Simulation summary

Compound; Space group; System; Functional; Remark; Result
C; Fd-3m; Mg on C's site next to Sn on C's site, charge +1, spin 1/2, about Cs symmetry, nucleus: C with 4 C at 1.53 to 1.54 Å, 2.37 Å from the atom with the most spin, mean of 2 alike; HSE06 hybrid DFT; -; "A_iso(¹³C) 8.57 MHz; ¹³C anisotropic hyperfine parameter b (A∥ = a + 2b) 2.31 MHz; Voronoi spin population of the atom 0.016 electrons; s-orbital spin population in the atom's PAW sphere 0.002 electrons; site-projected net spin of p character (PAW sphere) 0.011 electrons"
3C-SiC; -; native silicon interstitial, 3C polytype, charge +2, spin 1, about C3v symmetry, nucleus: C with 5 Si at 1.83 to 2.01 Å, 1.83 Å from the atom with the most spin, mean of 3 alike; PBEsol on HSE06 geometries; "the ground state is unsure; the cell is far too small for this state"; "A_iso(¹³C) 23.9 MHz; ¹³C anisotropic hyperfine parameter b (A∥ = a + 2b) 0.04 MHz; Voronoi spin population of the atom 0.017 electrons"